Computed values

* monoclinic Bi4Ca3Ba2 (P21/c, no. 14): r2SCAN+SOC (remark: The undoped crystal's own electrons and holes change the coefficient by 10 μV/K or more up to 10¹⁸ per cm³ at 300 K, up to 10¹⁹ at 600 K and up to 10²⁰ at 900 K, and the second set's often at heavier doping and lower temperature too. Those values hang on the gap, and on giving electrons and holes the same relaxation time. r2SCAN usually makes a gap too narrow. HSE06 gives these bands a gap of 0.31 eV) intrinsic thermopower at 300 K with a scattering rate proportional to the density of states 311 μV/K, intrinsic thermopower at 600 K with a scattering rate proportional to the density of states 212 μV/K, intrinsic thermopower at 900 K with a scattering rate proportional to the density of states 159 μV/K
* tetragonal CuBi2AgO2Se2 (P-4m2, no. 115): r2SCAN+SOC (remark: The undoped crystal's own electrons and holes change the coefficient by 10 μV/K or more up to 10¹⁹ per cm³ at 600 K and up to 10²⁰ at 900 K, and the second set's often at heavier doping and lower temperature too. Those values, of which some even have their sign reversed, hang on the gap, and on giving electrons and holes the same relaxation time. r2SCAN usually makes a gap too narrow. HSE06 gives these bands a gap of 0.83 eV) intrinsic thermopower at 300 K with a scattering rate proportional to the density of states -636 μV/K, intrinsic thermopower at 600 K with a scattering rate proportional to the density of states -302 μV/K, intrinsic thermopower at 900 K with a scattering rate proportional to the density of states -202 μV/K
* tetragonal ZrMgN2 (I41/amd, no. 141): r2SCAN+SOC (remark: The undoped crystal's own electrons and holes change the coefficient by 10 μV/K or more up to 10¹⁸ per cm³ at 900 K, and the second set's often at heavier doping and lower temperature too. Those values hang on the gap, and on giving electrons and holes the same relaxation time. r2SCAN usually makes a gap too narrow. HSE06 gives these bands a gap of 1.57 eV) intrinsic thermopower at 600 K with a scattering rate proportional to the density of states -786 μV/K, intrinsic thermopower at 900 K with a scattering rate proportional to the density of states -557 μV/K
* CaBiO3 (P21/c): r2SCAN+SOC (remark: The undoped crystal's own electrons and holes change the coefficient by 10 μV/K or more up to 10¹⁹ per cm³ at 900 K, and the second set's often at heavier doping and lower temperature too. Those values hang on the gap, and on giving electrons and holes the same relaxation time. r2SCAN usually makes a gap too narrow. HSE06 gives these bands a gap of 1.44 eV) intrinsic thermopower at 600 K with a scattering rate proportional to the density of states -680 μV/K, intrinsic thermopower at 900 K with a scattering rate proportional to the density of states -439 μV/K